| Formula | System | Theory | Minimum bond distance r_min(Hf–Cl) [Å] | Hf-Cl bond length (max) [Å] | Distance from Hf to the nearest surface O atom [Å] | Largest Hf(adsorbate)–O(surface) bond distance [Å] | Vertical position with respect to the top non-H surface atom prior to adsorption [Å] |
|---|---|---|---|---|---|---|---|
| low-cristobalite SiO2(101) covered with OCH3 at an areal density of 4.9 nm⁻² | Hf atom (bonded to 4 Cl, and to 2 O of the surface) of intact adsorbed HfCl4, surface coverage 0.61 nm⁻² | r2SCAN+rVV10 | 2.33 | 2.40 | 2.28 | 2.51 | 0.3 |